Formula; Functional; Remark; Spin moment of Dy [μB]; observed
α-Dy; MS2; 4f moments left out; 0.00; ordered moment 10 μB (hcp, for Dy, approximate)